Computed values

According to r2SCAN+rVV10, one zirconium atom on an unsupported 1H-WS2 monolayer with two neighbouring sulfur vacancies on the upper side (at the top of the penetration barrier) has a sheet deformation energy of 6.41 eV.
At the r2SCAN+rVV10 level, one Cs atom on free-standing monolayer 1H-MoSe2 with a vacancy of one Mo and three of its Se neighbours (cut from the upper face) (at the transition state for passing through) shows a sheet deformation energy of 2.68 eV.
At the r2SCAN+rVV10 level, Sr single atom + V_Se(top) + V_Se(bottom), same column, in free-standing 1H-MoSe2 monolayer (at the top of the penetration barrier) shows a sheet deformation energy of 4.50 eV.